Simulation summary

crystal  symmetry  system  functional  remark  E$_{vac}$ − E$_{F}$ [eV]
Co$_{4}$Ga$_{5}$Rh(110) surface  P4/mmm  film thickness 4.1 Å  HSE06 hybrid DFT  doubtful  4.59
Sb$_{4}$Se$_{3}$Te$_{3}$(010) surface  Immm  film thickness 9.1 Å  HSE06 hybrid DFT  -  4.33
Se$_{6}$TiV$_{2}$  -  two-dimensional structure  GGA-PBEsol  -  5.17
N$_{4}$Sc$_{2}$Zr$_{3}$(10$\bar{1}$0) surface  P$\bar{3}$m1  film thickness 5.6 Å  HSE06 hybrid DFT  -  3.52
MoNi2  I4/mmm  (001) surface, 10.7 Å film  vdW-DF3-opt1  -  4.51
Rh5Cu  C2/m  (010) surface, 7.5 Å film  r2SCAN meta-GGA  -  5.08
AgAu$_{2}$Zn(110) surface  P4/mmm  film thickness 8.3 Å  HSE06 hybrid DFT  -  4.51
In$_{5}$Rh$_{2}$(110) surface  C2/m  film thickness 11.1 Å  BEEF-vdW  -  4.38